With harmonic transition-state theory on rev-vdW-DF2, we obtain for the loss of one Cl atom from adsorbed MoCl5 to the Mo(110) surface, leaving MoCl4* and Cl*, at a hydrogen precoverage of 10.7 atoms per nm² (simulation cell of 1.12 nm² in the surface plane) (remark: this method missed its lab check on clean surfaces' barriers; the saddle has no imaginary mode on a rigid slab; the layer rearranges into a higher form than its reference, and a lower one may exist; may be too fast, as any rise to the separated fragments isn't counted) a log10 γ (reaction probability per gas-phase collision with the surface, no blocking by the layer, 300 °C) of 0.0.